| crystal | symmetry | functional | result | lab value |
|---|---|---|---|---|
| PbBi2S4 | Pnma | HSEsol | net moment 0.0 μB/atom | - |
| monoclinic AgP2 | P2_1/c, no. 14 | r²SCAN+rVV10 | energy of formation 0.0 eV/atom | formation enthalpy -10.7 kcal/mol (298 K) |
| orthorhombic Ga3GeSbAs2 | Imm2, no. 44 | r2SCAN | calculated least direct gap 0.39 eV | - |
| hexagonal SnTa2MoSe3S3 | P6_3, no. 173 | r2SCAN | density 6.78 g/cm³; energy above competing phases 15 meV/atom; cohesive energy 5.04 eV/atom | - |
| zinc-blende SnC | F-43m | an independent-particle absorption spectrum (r²SCAN, shifted to HSE06's gap) | long-wave birefringence by independent particles 0.000; spread of the onset of absorption between polarisations 0.00 eV; long-wave refractive index by independent particles 2.83; electronic permittivity by independent particles 8.02; calculated height of the onset of absorption above the band gap 0.02 eV | - |
| trigonal SnP | P-3m1, no. 164 | r2SCAN | spin polarisation of the current, negative for the minority spin 0.00 %; lowest plasma frequency of any direction 1.74 eV; highest plasma frequency of any direction 1.99 eV; resistivity times mean free path 68.3 10⁻¹⁶ Ω m²; resistivity times mean free path, along the best axis 61.9 10⁻¹⁶ Ω m²; resistivity times mean free path, along the worst axis 86.2 10⁻¹⁶ Ω m² | - |
| tetragonal CdGa2GeN4 | I-42m, no. 121 | r²SCAN+rVV10 | volume 12 Å³/atom | - |
| orthorhombic CsTi4Ge2Si2Te4 | Cmm2, no. 35 | r2SCAN | shear modulus 28 GPa; Young's modulus 68 GPa | - |